Sr$_{3}$AgGa$_{2}$ [Cmmm, #65]
functional: r²SCAN
Bader partial charge averaged over Sr sites: 1.27 e
Bader partial charge averaged over Ag sites: -1.24 e
Bader partial charge averaged over Ga sites: -1.29 e

Ca$_{6}$ThTe$_{8}$ [Fm-3m, #225]
functional: r2SCAN+rVV10
Bader partial charge averaged over Ca sites: 1.48 e
Bader partial charge averaged over Th sites: 2.07 e
Bader partial charge averaged over Te sites: -1.37 e

BaSnB$_{12}$ [Fm-3m, #225]
functional: r²SCAN
Bader partial charge averaged over Ba sites: 1.44 e
Bader partial charge averaged over Sn sites: 1.22 e
Bader partial charge averaged over B sites: -0.22 e

Cs3RuCl6 [C2/m, No. 12]
functional: r2SCAN+rVV10
Bader partial charge averaged over Cs sites: 0.87 e
Bader partial charge averaged over Ru sites: 1.24 e
Bader partial charge averaged over Cl sites: -0.64 e

Cs$_{2}$NaScP$_{2}$ [Ibam, #72]
functional: r2SCAN+rVV10
Bader partial charge averaged over Cs sites: 0.69 e
Bader partial charge averaged over Na sites: 0.80 e
Bader partial charge averaged over Sc sites: 1.66 e
Bader partial charge averaged over P sites: -1.92 e

RbAg$_{2}$F$_{5}$ [C2/c, #15]
functional: r²SCAN
Bader partial charge averaged over Rb sites: 0.93 e
Bader partial charge averaged over Ag sites: 1.22 e
Bader partial charge averaged over F sites: -0.67 e

C$_{5}$H$_{9}$Al$_{3}$FN$_{2}$O$_{12}$P$_{3}$ [P-1, #2]
functional: r2SCAN+rVV10
Bader partial charge averaged over N sites: -1.33 e
Bader partial charge averaged over H sites: 0.12 e
Bader partial charge averaged over Al sites: 2.61 e
Bader partial charge averaged over C sites: 0.50 e
Bader partial charge averaged over P sites: 3.92 e
Bader partial charge averaged over O sites: -1.63 e

MnFeNiSi [F-43m]
functional: r²SCAN
Bader partial charge averaged over Mn sites: 0.61 e
Bader partial charge averaged over Fe sites: -0.19 e
Bader partial charge averaged over Ni sites: -0.44 e
Bader partial charge averaged over Si sites: 0.03 e

K3Y3ZrS8 [R-3m]
functional: r2SCAN+rVV10
Bader partial charge averaged over K sites: 0.82 e
Bader partial charge averaged over Y sites: 2.03 e
Bader partial charge averaged over Zr sites: 2.24 e
Bader partial charge averaged over S sites: -1.35 e

C$_{2}$H$_{7}$K$_{2}$NO$_{13}$V$_{2}$ [P-1, #2]
functional: r2SCAN+U+rVV10
Bader partial charge averaged over K sites: 0.89 e
Bader partial charge averaged over V sites: 2.24 e
Bader partial charge averaged over C sites: 1.02 e
Bader partial charge averaged over O sites: -0.78 e
Bader partial charge averaged over N sites: -1.17 e
Bader partial charge averaged over H sites: 0.43 e

Rb$_{3}$K(CO$_{3}$)$_{2}$ [P-3m1, #164]
functional: r²SCAN
Bader partial charge averaged over Rb sites: 0.88 e
Bader partial charge averaged over K sites: 0.87 e
Bader partial charge averaged over C sites: 2.31 e
Bader partial charge averaged over O sites: -1.35 e

C$_{24}$H$_{12}$I$_{4}$N$_{2}$ [P-1, #2]
functional: r2SCAN+rVV10
Bader partial charge averaged over C sites: 0.04 e
Bader partial charge averaged over H sites: 0.07 e
Bader partial charge averaged over N sites: -1.30 e
Bader partial charge averaged over I sites: 0.20 e